DFT results

* Ag2TeSeS2 [Cc]: r2SCAN and r2SCAN+rVV10 ε_s 14.8
* ZnGaCrO4 [Imma]: r2SCAN+U and HSE06 ε_s 9.8
* CsAgO [I4/mmm]: r2SCAN and r2SCAN+rVV10 ε_s 6.8
* NiMnO2(OH) [Cmc2_1]: r2SCAN+U and HSE06 ε_s 9.0
* Mg2InNbO6 [R3]: r2SCAN ε_s 16.7
* TaNbVO6 [P-31c]: r2SCAN+U and HSE06 ε_s 171.0
* ScI3 [R-3]: r2SCAN and r2SCAN+rVV10 ε_s 8.4
* KMnCl3 [P4/mbm]: r2SCAN+U and HSE06 ε_s 13.4
* ZnMnSnF6 [P-31c]: r2SCAN+U and HSE06 ε_s 30.5
* BaB2Se4 [Cccm]: r2SCAN and r2SCAN+rVV10 ε_s 8.3
* Ba2AuP [R3m]: r2SCAN and r2SCAN+rVV10 ε_s 15.0
* Dy2SnS5 [Pbam]: r2SCAN ε_s 20.3
* RbBa2(N3)5 [P2/c]: r2SCAN ε_s 7.9
* BiCuSF2 [Cmcm]: r2SCAN ε_s 56.6
* La2Ti4O11 [C2/c]: r2SCAN ε_s 26.9
* ZnGe(SO4)3 [R3c]: r2SCAN ε_s 6.9
* DyWB4 [Pbam]: r2SCAN ε_s 35.6
* Cu3VSe2S2 [Cmm2]: r2SCAN ε_s 7.7
* CaY2S4 [Pnma]: r2SCAN ε_s 14.7
* Rb2TeSe2 [Cmc2_1]: r2SCAN and r2SCAN+rVV10 ε_s 10.0
* Ca4RhO6 [R-3c]: PBEsol+U ε_s 19.6
* Ba2CuScO4 [P4/mmm]: r2SCAN ε_s 18.3
* Ca2V2O7 [P-1]: r2SCAN ε_s 13.6
* Zn5In2S8 [I-4m2]: r2SCAN ε_s 9.4